First-principles data

Q: What does r2SCAN meta-GGA give for TaWB2 (No. 38)?
A: The density is 14.91 g/cm³, the energy above competing phases is -7 meV/atom, the cohesive energy is 7.72 eV/atom and the states at Fermi level is 0.33 per eV per atom.

Task: estimate the r2SCAN+U result for NiPd(BO3)2 (No. 148) (temperature: 300).
Answer: share of the heat-carrying phonons' scattering that is by four-phonon collisions at 300 K by the Boltzmann equation in r2SCAN+U 3.2 %, free path beyond which half of the heat is carried at 300 K by the Boltzmann equation in r2SCAN+U 82.6 nm and rise in the lattice thermal conductivity in r2SCAN+U at 300 K with one isotope of each element 3.3 %